Simulation summary

Within ωB97X-D3(BJ), the reactant complex of the gas-phase abstraction Pt(MeCp)(CH3)3 + OH → Pt(cyclo[C(CH2)CHCHCHCH])(CH3)3 + H2O (S = 1/2) is found to have a C-H distance (bond that the reaction breaks) of 1.10 Å, a C-H Mayer bond order (bond that the reaction breaks) of 0.96, a O-H distance (bond that the reaction forms) of 2.74 Å and a O-H Mayer bond order (bond that the reaction forms) of 0.00.
the transition state of the gas-phase oxidative addition CuCl + CH4 → CuH(CH3)Cl (triplet path) was studied in ωB97X-D3(BJ), where its C-H distance (breaking bond) equals 1.74 Å, its C-H Mayer bond order (breaking bond) equals 0.17, its Cu-C distance (forming bond) equals 2.79 Å, its Cu-C Mayer bond order (forming bond) equals 0.21, its Cu-H distance (forming bond) equals 1.53 Å and its Cu-H Mayer bond order (forming bond) equals 0.83.
Within ωB97X-D3(BJ), the reactant complex of the gas-phase abstraction Ru(CH2CHCHCH2)(PhEt) + Cl → Ru(cyclo[C(CHCH3)CHCHCHCHCH])(CH2CHCHCH2) + HCl (doublet; PhEt: ethylbenzene) is found to have a C-H distance (bond that the reaction breaks) of 1.10 Å, a C-H Mayer bond order (bond that the reaction breaks) of 0.93, a Cl-H distance (bond that the reaction forms) of 3.05 Å and a Cl-H Mayer bond order (bond that the reaction forms) of 0.00.
the transition state of the gas-phase oxidative addition Ir(acac)(CO)2 + CH4 → IrH(acac)(CH3)(CO)2 (singlet path; acac: acetylacetonate) was studied in ωB97X-D3(BJ), where its C-H distance (breaking bond) equals 1.44 Å, its C-H Mayer bond order (breaking bond) equals 0.46, its Ir-C distance (forming bond) equals 2.24 Å, its Ir-C Mayer bond order (forming bond) equals 0.53, its Ir-H distance (forming bond) equals 1.63 Å and its Ir-H Mayer bond order (forming bond) equals 0.56.
Within ωB97X-D3(BJ), the gas-phase abstraction Ru(dmbd)(CO)3 + CH3 → Ru(CH3C(CH2)C(CH2)CH2)(CO)3 + CH4 (dmbd: 2,3-dimethylbutadiene) is found to have a C-H distance (reacting bond in the first reactant) of 1.10 Å, a C-H Mayer bond order (reacting bond in the first reactant) of 0.96, a Hirshfeld charge on the Ru in the first reactant of 0.29 e and a Hirshfeld charge on the C at the reaction site in the first reactant of -0.11 e.
Within ωB97X-D3(BJ), gaseous CHFCl2⁺ (doublet, cation of: dichlorofluoromethane) is found to have a C-H distance of 1.090 Å, a C-F distance of 1.297 Å, a C-Cl distance (center to ligand) of 1.785 Å, a Cl-C-Cl angle of 89 degrees, a Cl-C-F angle of 113 degrees and a Cl-C-H angle of 112 degrees.
Within ωB97X-D3(BJ), the reactant complex of the gas-phase abstraction Pt(CH3)2(cod) + CH3 → Pt(CH2)(CH3)(cod) + CH4 (doublet; cod: 1,5-cyclooctadiene) is found to have a C-H distance (bond that the reaction breaks) of 1.10 Å, a C-H Mayer bond order (bond that the reaction breaks) of 0.93, a C-H distance (bond that the reaction forms) of 2.77 Å and a C-H Mayer bond order (bond that the reaction forms) of 0.00.
Within ωB97X-D3(BJ), gaseous CHI3⁺ (doublet, rearranged, cation of: triiodomethane) is found to have a C-H distance of 1.084 Å and a shortest C-I distance of 2.075 Å.
the reactant complex of the gas-phase abstraction Pt(CH3)2(cod) + Cl → Pt(cyclo[CH2CH2CHCHCH2CHCHCH])(CH3)2 + HCl (doublet; cod: 1,5-cyclooctadiene) was studied in ωB97X-D3(BJ), where its C-H distance (bond that the reaction breaks) equals 1.10 Å, its C-H Mayer bond order (bond that the reaction breaks) equals 0.92, its Cl-H distance (bond that the reaction forms) equals 2.73 Å and its Cl-H Mayer bond order (bond that the reaction forms) equals 0.00.
Within ωB97X-D3(BJ), the gas-phase abstraction Ni(dmap)2 + OH → Ni(CH3N(CH3)CHCH(CH3)O)(dmap) + H2O (dmap: 1-dimethylamino-2-propoxide) is found to have a C-H distance (reacting bond in the first reactant) of 1.10 Å, a C-H Mayer bond order (reacting bond in the first reactant) of 0.90, a Hirshfeld charge on the Ni in the first reactant of 0.17 e and a Hirshfeld charge on the C at the reaction site in the first reactant of -0.03 e.
Within ωB97X-D3(BJ), the reactant complex of the gas-phase abstraction Mo(PhEt)2 + H → Mo(cyclo[C(CHCH3)CHCHCHCHCH])(PhEt) + H2 (doublet; PhEt: ethylbenzene) is found to have a C-H distance (bond that the reaction breaks) of 1.10 Å, a C-H Mayer bond order (bond that the reaction breaks) of 0.94, a H-H distance (bond that the reaction forms) of 4.92 Å and a H-H Mayer bond order (bond that the reaction forms) of 0.00.
Within ωB97X-D3(BJ), the gas-phase abstraction Ti(N(CH3)2)3Cp + H → Ti(CH3NCH2)(N(CH3)2)2Cp + H2 is found to have a C-H distance (reacting bond in the first reactant) of 1.11 Å, a C-H Mayer bond order (reacting bond in the first reactant) of 0.95, a Hirshfeld charge on the Ti in the first reactant of 0.44 e and a Hirshfeld charge on the C at the reaction site in the first reactant of -0.07 e.
Within ωB97X-D3(BJ), gaseous CH3 (name: methyl radical) is found to have a C-H distance (center to ligand) of 1.081 Å and a H-C-H angle of 120 degrees.
Within ωB97X-D3(BJ), the gas-phase abstraction Ru(PhEt)(chd) + H → Ru(cyclo[C(CH2CH2)CHCHCHCHCH])(chd) + H2 (PhEt: ethylbenzene, chd: 1,3-cyclohexadiene) is found to have a C-H distance (reacting bond in the first reactant) of 1.10 Å, a C-H Mayer bond order (reacting bond in the first reactant) of 0.97, a Hirshfeld charge on the Ru in the first reactant of 0.32 e and a Hirshfeld charge on the C at the reaction site in the first reactant of -0.12 e.
Within ωB97X-D3(BJ), the abstraction transition state of Zn(CH3)2(g) + H(g) → Zn(CH2)(CH3)(g) + H2(g) (doublet PES) is found to have a C-H distance (breaking bond) of 1.37 Å, a C-H Mayer bond order (breaking bond) of 0.47, a H-H distance (forming bond) of 0.94 Å and a H-H Mayer bond order (forming bond) of 0.50.
Within ωB97X-D3(BJ), the transition state of the gas-phase abstraction Ir(EtCp)(cod) + CH3 → Ir(cyclo[C(CH2CH2)CHCHCHCH])(cod) + CH4 (doublet path; cod: 1,5-cyclooctadiene) is found to have a C-H distance (breaking bond) of 1.33 Å, a C-H Mayer bond order (breaking bond) of 0.53, a C-H distance (forming bond) of 1.37 Å and a C-H Mayer bond order (forming bond) of 0.54.